{"compound": "h-BN", "space_group": "P63/mmc", "system": "C on B's site next to a vacancy of B, at the measured lattice, charge -1, spin 1/2, about Cs symmetry, nucleus: C with 3 N at 1.27 to 1.42 Å, part of the defect, 3.0 Å from the atom with the most spin", "method": "r²SCAN on HSE06 geometries", "net spin on the atom (in its Voronoi cell) [electrons]": -0.001}
{"compound": "tetragonal HfSiO4", "space_group": "No. 141", "system": "N(O)–Ti(Hf) complex, charge 0, spin 1/2, about Cs symmetry, nucleus: Si with 3 O at 1.62 to 1.63 Å and 1 N at 1.73 Å, 1.73 Å from the atom with the most spin", "method": "DD-PBE0 on HSE06 geometries", "net spin on the atom (in its Voronoi cell) [electrons]": 0.015}
{"compound": "diamond cubic Si", "system": "W(Si), charge -1, spin 1/2, about D2d symmetry, nucleus: Si with 4 Si at 2.36 Å, 6.66 Å from the atom with the most spin, mean of 8 alike", "method": "PBEsol on HSE06 geometries", "net spin on the atom (in its Voronoi cell) [electrons]": 0.000}
{"compound": "zinc-blende GaP", "space_group": "No. 216", "system": "Au(Ga), charge -1, spin 1/2, about Cs symmetry, nucleus: Ga with 4 P at 2.32 to 2.37 Å, 5.95 Å from the atom with the most spin", "method": "DD-PBE0 on HSE06 geometries", "net spin on the atom (in its Voronoi cell) [electrons]": 0.010}